Calculated properties

Ba2CaS3 (space group P-3m1, No. 164) by DFT (PBEsol) => bulk modulus K 50 GPa
Co5Ni4 (space group I4/mmm, No. 139) by EAM (force field) => bulk modulus K 187 GPa